DFT results

crystal & system & method & remark & ω$_{max}$ of the defect (harmonic, host fixed) [cm⁻¹] & avg. Bader charge per atom of that O [e] \\
\hline
H2O impurity (one molecule, intact or as two OH) in amorphous InGaZnO$_4$ from a 270 K/ps quench & charge 0, as two hydroxyls, with O bonded to Ga at 1.85 Å, In at 2.09 Å, and O bonded to Zn at 1.96 Å, Zn at 2.01 Å, Zn at 2.15 Å & r2SCAN & a learned potential made the glass & 3667 & -1.28 \\